First-principles data

the reaction SiH3N(CH3)2* → N(CH3)2* + SiH3* on Si-terminated C54-TiSi2(111) precovered with 8.8 Si per nm² (1.36 nm² cell) was studied in optB88-vdW//rev-vdW-DF2 (remark: the same calculation in rev-vdW-DF2 missed its lab check on clean surfaces' barriers), where its transition-state energy relative to the adsorbed reactant equals 0.62 eV, its reverse barrier referenced to the products adsorbed separately equals 0.83 eV and its transition-state energy relative to the gas-phase reactant equals -0.28 eV.

the CH₂NH* → CH₂N* + H* step on the (001) face of Al/Cu-terminated η2-CuAl, indexed with b < c < a was studied in optB88-vdW//rev-vdW-DF2 (remark: the same calculation in rev-vdW-DF2 missed its lab check), where its transition-state energy relative to the adsorbed reactant equals 1.88 eV and its transition-state energy relative to the gas-phase reactant equals -0.41 eV.

Within optB88-vdW//rev-vdW-DF2, the reaction HCOOH* → HCO* + OH* on Ru(0001) precovered with 1.9 (MeCp) per nm² (cell cross-section 1.59 nm^2) (remark: the same calculation in rev-vdW-DF2 missed its lab check on clean surfaces' barriers) is found to have a transition-state energy relative to the adsorbed reactant of 0.28 eV.

the reaction AlCl* → Al* + Cl* on Al-terminated D023-ZrAl3(110) was studied in RPBE//rev-vdW-DF2, where its transition-state energy relative to the adsorbed reactant equals 0.37 eV and its transition-state energy relative to the gas-phase reactant equals -1.25 eV.

the dissociation of adsorbed EtCpH into adsorbed EtCp and H on Rh(100) (EtCpH: 1-ethylcyclopentadiene) was studied in RPBE//rev-vdW-DF2, where its transition-state energy relative to the adsorbed reactant equals 0.20 eV and its transition-state energy relative to the gas-phase reactant equals -0.58 eV.

the reaction Si3H8* → SiH3SiH2SiH2* + H* on Ru/Si-terminated CsCl-type RuSi(110) precovered with 2.1 tmm per nm² (0.97 nm² cell, tmm: trimethylenemethane) was studied in RPBE//rev-vdW-DF2 (remark: an adsorbate has partly split; it may split as it lands), where its transition-state energy relative to the adsorbed reactant equals 1.31 eV.

Within r²SCAN+rVV10//rev-vdW-DF2, adsorbed AlHI → adsorbed AlI + adsorbed H on θ-CuAl₂(101) with Al/Cu termination (remark: the same calculation in rev-vdW-DF2 missed its lab check; the saddle has no imaginary mode on a rigid slab) is found to have a transition-state energy relative to the adsorbed reactant of 0.26 eV.

Within RPBE//rev-vdW-DF2, the elementary step HCOOH* → HCOO* + H* on Cl-covered Ir(111) with 7.8 preadsorbed Cl atoms per nm² (cell cross-section 1.03 nm^2) (remark: the search may have missed a lower arrangement of the layer) is found to have a transition-state energy relative to the adsorbed reactant of 1.92 eV, a reverse barrier referenced to the products adsorbed separately of 0.83 eV and a transition-state energy relative to the gas-phase reactant of 1.98 eV.

CH₃CH₂OH(ads) → CH₂CH₂OH(ads) + H(ads) on Mo(110) at a CO precoverage of 10.7 nm⁻² (cell cross-section 1.12 nm^2) was studied in r²SCAN+rVV10//rev-vdW-DF2 (remark: the same calculation in rev-vdW-DF2 missed its lab check on clean surfaces' barriers; the barrier may be too high, as the path starts above the reactants' lowest state), where its transition-state energy relative to the adsorbed reactant equals 1.07 eV, its reverse barrier referenced to the products adsorbed separately equals 1.02 eV, its transition-state energy relative to the gas-phase reactant equals 0.35 eV and its change in transition-state energy from the clean surface, with both energies relative to the gas equals 0.79 eV.

Within rev-vdW-DF2, the reaction Co(EtCp)2* → Co(cyclo[C(CHCH3)CHCHCHCH])(EtCp)* + H* on Co/Si-terminated CoSi2(110) (remark: this method missed its lab check) is found to have a transition-state energy relative to the adsorbed reactant of 0.92 eV and a transition-state energy relative to the gas-phase reactant of -0.83 eV.

the reaction Ni(CH2CHCH2)(Cp)* → Ni(Cp)* + CH2CHCH2* on Ni-terminated δ-Ni2Si(100) (axes b < a < c) precovered with 3.8 Cl per nm² (1.05 nm² cell) was studied in RPBE//rev-vdW-DF2 (remark: the layer rearranges into a higher form than its reference, and a lower one may exist; the barrier may be too high, as the path starts above the reactants' lowest state; the reactant is unbound in this method, so this means little), where its transition-state energy relative to the adsorbed reactant equals 0.28 eV.

Within rev-vdW-DF2, the reaction NiCp(NO)* → Ni(Cp)* + NO* on Al/Ni-terminated NiAl(110) precovered with 2.1 CH3CH(CH2)CH3 per nm² (cell cross-section 0.94 nm^2) (remark: this method missed its lab check on clean surfaces' barriers) is found to have a transition-state energy relative to the adsorbed reactant of 0.82 eV, a transition-state energy relative to the gas-phase reactant of -1.49 eV and a change in transition-state energy from the clean surface, with both energies relative to the gas of 0.02 eV.

Within RPBE//rev-vdW-DF2, the reaction AlH2(EtCp)* → AlH(EtCp)* + H* on Al/Ru-terminated RuAl(110) (remark: an adsorbate's ring lies on the surface, and has nearly left its metal; the top lies below the separated reactants or products) is found to have a transition-state energy relative to the adsorbed reactant of 0.06 eV.

Within optB88-vdW//rev-vdW-DF2, the reaction Sc(Me-amd)3* → Sc(Me-amd)2* + Me-amd* on Al/Sc-terminated Al3Sc(111) precovered with 6.9 H per nm² (2.03 nm² cell, Me-amd: N,N'-dimethylacetamidinate) (remark: the same calculation in rev-vdW-DF2 missed its lab check on clean surfaces' barriers; the layer rearranges into a higher form than its reference, and a lower one may exist; the search may have missed a lower arrangement of the layer) is found to have a transition-state energy relative to the adsorbed reactant of 0.30 eV and a transition-state energy relative to the gas-phase reactant of -1.90 eV.

Within optB88-vdW//rev-vdW-DF2, the reaction Al(N(CH3)2)2Cl* → Al(N(CH3)2)Cl* + N(CH3)2* on Al-terminated Ni2Al3(10-11) (remark: the same calculation in rev-vdW-DF2 missed its lab check) is found to have a transition-state energy relative to the adsorbed reactant of 0.98 eV and a transition-state energy relative to the gas-phase reactant of -2.51 eV.

loss of one F atom from adsorbed PF₂ to the surface, forming PF* and F*, on Si-terminated Mo₅Si₃(110) was studied in optB88-vdW//rev-vdW-DF2 (remark: the same calculation in rev-vdW-DF2 missed its lab check), where its transition-state energy relative to the adsorbed reactant equals 0.82 eV.